crystal  system  functional  result
gaseous Hf(NMe2)3(OiPr)  name: tris(dimethylamido)(isopropoxo)hafnium  ωB97M-V//ωB97X-D3(BJ)  change in the cation's energy on relaxing from the neutral's geometry -0.74 eV
gaseous Zn(OH)(dmap)  name: (1-dimethylamino-2-propoxo)(hydroxo)zinc  ωB97M-V//ωB97X-D3(BJ)  change in the cation's energy on relaxing from the neutral's geometry (the cation is rearranged) -0.82 eV
gaseous ZrOI2  name: diiodooxozirconium  ωB97M-V//ωB97X-D3(BJ)  change in the cation's energy on relaxing from the neutral's geometry -0.80 eV; change in the anion's energy on relaxing from the neutral's geometry -0.21 eV
gaseous Ti(NH3)  name: amminetitanium  ωB97M-V//ωB97X-D3(BJ)  change in the cation's energy on relaxing from the neutral's geometry -0.03 eV